{"formula": "tetragonal NbZn₂In", "sg": "No. 123", "xc": "DFT (PBEsol)", "elastic constant C13 [GPa]": 80.57, "elastic constant C33 [GPa]": 205.2, "elastic constant C44 [GPa]": 82.23, "Poisson's ratio (Hill average)": 0.253, "longitudinal speed of sound in a polycrystal [km/s]": 5.167, "transverse speed of sound in a polycrystal [km/s]": 2.971}
{"formula": "trigonal VHf₂Se₆", "sg": "No. 162", "xc": "rVV10", "elastic constant C13 [GPa]": 17.86, "elastic constant C33 [GPa]": 45.12, "elastic constant C44 [GPa]": 11.49, "largest spin moment on one atom [μB]": 1.352, "Poisson's ratio (Hill average)": 0.264}
{"formula": "tetragonal Zr₂MnPt₉", "sg": "No. 123", "xc": "r2SCAN meta-GGA", "elastic constant C13 [GPa]": 189.2, "elastic constant C33 [GPa]": 326.7, "elastic constant C44 [GPa]": 123.4, "largest spin moment on one atom [μB]": 4.291, "Poisson's ratio (Hill average)": 0.318, "longitudinal speed of sound in a polycrystal [km/s]": 4.569}
{"formula": "tetragonal CrAl", "sg": "No. 129", "xc": "DFT (PBEsol)", "elastic constant C13 [GPa]": 119.2, "elastic constant C33 [GPa]": 216.1, "elastic constant C44 [GPa]": 140.9, "Poisson's ratio (Hill average)": 0.234, "longitudinal speed of sound in a polycrystal [km/s]": 7.779, "transverse speed of sound in a polycrystal [km/s]": 4.585}
{"formula": "Hf2Mn", "sg": "I4/mmm", "xc": "HSE06 hybrid DFT", "elastic constant C13 [GPa]": 67.29, "elastic constant C33 [GPa]": 224.4, "elastic constant C44 [GPa]": 72.47, "Poisson's ratio (Hill average)": 0.262, "longitudinal speed of sound in a polycrystal [km/s]": 4.247, "transverse speed of sound in a polycrystal [km/s]": 2.412}
{"formula": "trigonal ordered SrCd₀.₅Zn₀.₅OS", "sg": "No. 156", "xc": "rVV10", "elastic constant C13 [GPa]": 45.32, "elastic constant C33 [GPa]": 87.81, "elastic constant C44 [GPa]": 28.63, "Poisson's ratio (Hill average)": 0.311, "longitudinal speed of sound in a polycrystal [km/s]": 4.743, "transverse speed of sound in a polycrystal [km/s]": 2.483}
{"formula": "rhombohedral KTlBr₂", "sg": "No. 166", "xc": "DFT (PBEsol)", "elastic constant C13 [GPa]": 15.53, "elastic constant C33 [GPa]": 23.78, "elastic constant C44 [GPa]": 13.60, "Poisson's ratio (Hill average)": 0.314, "longitudinal speed of sound in a polycrystal [km/s]": 2.441, "transverse speed of sound in a polycrystal [km/s]": 1.272}
{"formula": "hexagonal ZrSe", "sg": "No. 194", "xc": "r2SCAN meta-GGA", "elastic constant C13 [GPa]": 88.11, "elastic constant C33 [GPa]": 249.3, "elastic constant C44 [GPa]": 134.0, "Poisson's ratio (Hill average)": 0.255, "longitudinal speed of sound in a polycrystal [km/s]": 5.596, "transverse speed of sound in a polycrystal [km/s]": 3.209}
{"formula": "Mg2AgAlSe4", "sg": "I-42m", "xc": "r2SCAN meta-GGA", "elastic constant C13 [GPa]": 46.67, "elastic constant C33 [GPa]": 63.99, "elastic constant C44 [GPa]": 24.73, "Poisson's ratio (Hill average)": 0.351, "longitudinal speed of sound in a polycrystal [km/s]": 4.361, "transverse speed of sound in a polycrystal [km/s]": 2.087}
{"formula": "trigonal LiGeBiSe₃", "sg": "No. 156", "xc": "DFT (PBEsol)", "elastic constant C13 [GPa]": 27.09, "elastic constant C33 [GPa]": 64.21, "elastic constant C44 [GPa]": 24.25, "Poisson's ratio (Hill average)": 0.258, "longitudinal speed of sound in a polycrystal [km/s]": 3.540, "transverse speed of sound in a polycrystal [km/s]": 2.022}
{"formula": "trigonal Mg₂BeCd₃Te₆", "sg": "No. 156", "xc": "r2SCAN meta-GGA", "elastic constant C13 [GPa]": 28.15, "elastic constant C33 [GPa]": 76.38, "elastic constant C44 [GPa]": 13.03, "Poisson's ratio (Hill average)": 0.342, "longitudinal speed of sound in a polycrystal [km/s]": 3.517, "transverse speed of sound in a polycrystal [km/s]": 1.725}
{"formula": "rhombohedral La₂CoAlO₆", "sg": "No. 148", "xc": "DFT (PBEsol)", "elastic constant C13 [GPa]": 127.7, "elastic constant C33 [GPa]": 365.9, "elastic constant C44 [GPa]": 91.81, "Poisson's ratio (Hill average)": 0.363, "longitudinal speed of sound in a polycrystal [km/s]": 6.254, "transverse speed of sound in a polycrystal [km/s]": 2.903}